Computed values

At the r²SCAN ΔSCF on r²SCAN+rVV10 geometries level, a surface Cu atom (bonded to 9 Cu, and to Cl of the adsorbate; level with the adsorbate-free surface's top heavy atom; one of 8 alike) beside the adsorbed product of the step MoCl4* → MoCl3* + Cl* (earlier: MoCl5 dissociates at its bond to Cl) on adsorbate-free Cu (111) facet (adsorbed at an areal density of 1.14/nm²) (remark: its lab check passed, but had no case like this; the product may have lower forms) shows a Cu 2p3/2 core-level binding energy (CLBE, Fermi-level reference, aligned to one measured peak) of 932.62 eV, a XPS chemical shift of Cu 2p3/2 from the substrate component of -0.18 eV, a Cu 2p3/2 initial-state shift vs. the substrate line of -0.40 eV and a screening component of the substrate-referenced copper 2p3/2 binding-energy shift of 0.22 eV.